DFT results

When the (110) surface of GeSe2 [I-42d] (6.4 Å film) is calculated with PET-OMAD-S (machine-learned potential), the surface energy is 0.48 J m⁻².

We ran PET-OMAD-S (machine-learned potential) on a (11-20) slab of CuZnSe2 [R3m, No. 160] (7.8 Å thin film) and found that its surface energy is 0.44 J m⁻².